Compound & Case & Functional & Remark & Result \\
\hline
single gas-phase pair of neutral La and Re atoms & lowest electronic state found, relative to the separated-atom limit & scalar-relativistic LDA & not checked against measurements & interatomic potential at 0.9 Å 494.6 eV; interatomic potential at 1 Å 304.0 eV \\
single gas-phase pair of neutral Re and Ir atoms & lowest electronic state found, relative to the separated-atom limit & scalar-relativistic r2SCAN & not checked against measurements & interatomic potential at 0.45 Å 7595.9 eV; interatomic potential at 0.5 Å 5333.9 eV; interatomic potential at 0.6 Å 2696.1 eV; interatomic potential at 0.7 Å 1472.9 eV; interatomic potential at 0.8 Å 839.6 eV; interatomic potential at 0.9 Å 491.1 eV \\
single gas-phase pair of neutral Tc and Re atoms & lowest electronic state found, relative to the separated-atom limit & scalar-relativistic CCSD(T) & not checked against measurements; lacks spin-orbit coupling, which matters here; less sure, as one determinant describes the pair poorly & interatomic potential at 1.2 Å 80.31 eV; interatomic potential at 1.6 Å 5.776 eV \\
single gas-phase pair of neutral Hf and Tl atoms & lowest electronic state found, relative to the separated-atom limit & scalar-relativistic LDA & not checked against measurements; lacks spin-orbit coupling, which matters here & interatomic potential at 2 Å 3.091 eV; interatomic potential at 2.2 Å -0.088 eV; interatomic potential at 2.4 Å -1.429 eV; interatomic potential at 2.6 Å -2.082 eV \\
an isolated pair of neutral Ta and Hg atoms & lowest electronic state found, relative to the separate atoms & scalar-relativistic Hartree-Fock & not checked against measurements; lacks spin-orbit coupling, which matters here & interatomic potential at 2 Å 6.497 eV; interatomic potential at 2.2 Å 3.146 eV; interatomic potential at 2.4 Å 1.490 eV; interatomic potential at 2.6 Å 0.720 eV; interatomic potential at 2.8 Å 0.379 eV \\
single gas-phase pair of neutral Ta and Pb atoms & lowest electronic state found, relative to the separated-atom limit & scalar-relativistic ωB97M-V & not checked against measurements; lacks spin-orbit coupling, which matters here & interatomic potential at 2 Å 3.991 eV; interatomic potential at 2.2 Å 0.469 eV; interatomic potential at 2.4 Å -0.985 eV \\
single gas-phase pair of neutral Os and Hg atoms & lowest electronic state found, relative to the separated-atom limit & scalar-relativistic PBE0 & not checked against measurements & interatomic potential at 1 Å 339.8 eV; interatomic potential at 1.1 Å 214.3 eV \\